crystal  space group  functional  remark  volume [Å³/atom]
monoclinic NaHF  No. 12  rev-vdW-DF2  -  13.0
orthorhombic MgBa  No. 63  HSE06  doubtful: it relaxed to a cell whose proportions differ from the given one's by over 8%  44.7